First-principles data

When the (100) surface of Ga5P2As2Sb (space group C2) (17.9 Å film) is calculated with TM, the theoretical Eg is 1.12 eV.
When TiPd₇ (space group I4/mmm, No. 139) is calculated with MEAM (force field), the C44 is 71.73 GPa, the Poisson's ratio (Hill) is 0.379, the polycrystalline longitudinal sound velocity is 4.787 km s⁻¹, the polycrystalline transverse sound velocity is 2.112 km s⁻¹ and the θD from the mean sound velocity is 289.1 K.
We ran PBEsol0 on ordered BaTe₀.₅Se₀.₅ (space group P4/mmm, No. 123) and found that its theoretical Eg is 2.21 eV.
We ran HSE06 on MgAlGaSe2Te2 (space group C2) and found that its bulk modulus B0 is 38 GPa.
When the BaCuBi (110) surface (space group I4₁md, No. 109) (film thickness 5.0 Å) is calculated with r2SCAN, the mean distance to the closest neighbouring atom is 2.832 Å, the vertical distance between the film's topmost and bottommost nuclei is 3.653 Å and the closest atom–atom distance is 2.581 Å.
When Sn incorporated on the P sublattice (site 2 of 6) in WMo₃P₆As₂ (space group Cm, No. 8) (sublattice concentration 1/18) is calculated with r2SCAN+SOC, the DOS within ~0.4 eV of EF is 0.222 states/eV per atom.
We ran PBEsol+DMFT on Sb incorporated on the Sn sublattice in CrSnO₂ (space group P6₃/mmc, No. 194) (sublattice concentration 1/8) and found that its highest long-lived on-site d-electron moment in the paramagnetic (PM) phase is 2.942 Bohr magnetons and its max. d-shell μ_inst is 3.078 Bohr magnetons.
We ran r2SCAN on the YNiF₅ (110) surface (space group C2/c, No. 15) (film thickness 10.1 Å) (remark: not the ground state) and found that its surface energy σ is 0.86 J/m².
When Ta₃W₂Ru (space group P4/mmm, No. 123) is calculated with MS-B86bl, the theoretical Eg is 0.00 eV.
We ran HSE06 on Ti₄CP₂N (space group P3̄m1, No. 164) and found that its DOS within ~0.4 eV of EF is 0.318 states/eV per atom.
We ran PBEsol on the (010) surface of Hf2NiSi2 (space group C2/m) (7.7 Å film) and found that its DOS within ~0.2 eV of EF is 0.714 states/eV per atom.
When the Mg₂GaAl₂ (001) surface (space group P2/m, No. 10) (film thickness 20.7 Å) is calculated with PBEsol, the DOS within ~0.2 eV of EF is 0.427 states/eV per atom.